First-principles data

PBEsol on r²SCAN+rVV10 geometries gives (001)-oriented polar orthorhombic Hf$_{0.5}$Zr$_{0.5}$O$_2$ (space group Pca2_1) between short-circuited tantalum-terminated TaN(111) electrodes (thickness 8 cation planes, ordered alloy, NaCl-type TaN strained to the film, abrupt single-domain model, cubic fluorite as the polarization reference, top interface with 1/2 additional N per outermost cation, polarization up (toward the top)) (remark: not checked against measurements; an electrode reconstructed; the film became distorted at an interface; an electrode reconstructed in the reference capacitor; includes any change in the interface's reconstruction) a ΔE vs. the stoichiometric interface (ref. N$_2$, 0 K, uncorrected) of -3.04 eV per N added.

ωB97M-V/SMD//B3LYP-D4 predicts that the aqueous cleavage of the Si-O bond of Si(OH)2-O in the ring Si(OH)2O(Si(OH)2O) (a cluster model of strained SiO2) by HF with H3O⁺ (3 further explicit waters, etchant at 1 mol/L, its parts already together, associative path) (remark: this method missed its lab check; no saddle was found, so a constrained structure stands in for it) has an electronic energy of the second saddle point (Si-O breaking) relative to the separated-reactant asymptote of -81.8 kJ mol⁻¹.

PBEsol on HSE06 geometries predicts that Mo on Al's site in wurtzite AlN [P63mc] (charge +2, spin 1/2, about Cs symmetry) has an integrated spin density summed over all Al sites of 0.09 electrons, an integrated spin density summed over all Mo sites of 0.70 electrons and an integrated spin density summed over all N sites of 0.21 electrons.

r²SCAN+rVV10//rev-vdW-DF2 gives atomic Cl adsorbed on Ru/Si-terminated CsCl-type RuSi(110) precovered with 7.2 Cl per nm² (supercell area of 0.97 nm²) (remark: the same calculation in rev-vdW-DF2 missed its lab check on clean surfaces) a ΔE$_{ads}$ (negative for stable adsorption) of -2.73 eV and a ΔE$_{ads}$ relative to the clean surface (positive = weaker adsorption) of 0.33 eV.

HSE06 on r²SCAN geometries predicts that a Zn atom (neighbours O at 1.92, 1.95, 2.04 and 2.23 Å; nearest metal Zn at 2.87 Å; 5.14 Å from the defect) at an O vacancy holding one H (charge 0; as H on metal; the missing O was bonded to 1 Ga and 3 Zn; nearest metals Ga at 1.7 Å, Zn at 2.0 Å, Zn at 2.8 Å, Zn at 3.1 Å and Ga at 3.5 Å) in amorphous Ga-Zn oxide (Ga:Zn = 1:2) (remark: a learned potential made the glass; the structure isn't a minimum in HSE06; it may ionize in a larger cell; this form is never the stable one in HSE06) has a local s spin magnetization inside the PAW sphere of 0.010 electrons, a p spin population ρ$_p$ inside the atom's PAW sphere of 0.008 electrons and a l = 2 spin population in the atom's PAW augmentation sphere of 0.003 electrons.

ωB97M-V//ωB97X-D3(BJ) gives gaseous NbCl5(NMe3) (name: pentachloro(trimethylamine)niobium) a weight of Nb-centered 4d orbitals in the relaxed anion's excess-electron orbital of 70 %, a weight of Cl-centered 3p orbitals in the relaxed anion's excess-electron orbital of 25 %, a fraction of the relaxed anion's excess-electron orbital outside the occupied free-atom shells of 6 % and a r.m.s. radius of the attached electron's orbital in the geometry-optimised anion of 1.6 Å.

r²SCAN+rVV10 gives the band of the bend of OH bonded to Si (2 modes per cell) at the reacting site after the step O-MoCl4* + SiH4 → O-MoHCl3* + SiH3Cl (earlier: MoCl5 binds at O-H and loses Cl as HCl) on α-cristobalite SiO2(101) with 4.9 single silanols per nm² (1.6 nm² cell) (remark: noisy force constants; the product may have lower forms) a share of the assigned vibration in the band of 70 %.

PBE0-D3(BJ)//ωB97X-D3(BJ) gives the gas-phase ligand exchange Rh(EtCp)(cod) + AlCl3 → Rh(cod)Cl + Al(EtCp)Cl2 (cod: 1,5-cyclooctadiene) (remark: not checked against measurements) an enthalpy of the singlet transition state for step 1 of 2 relative to the separated reactants at 298 K of -17.3 kJ mol⁻¹.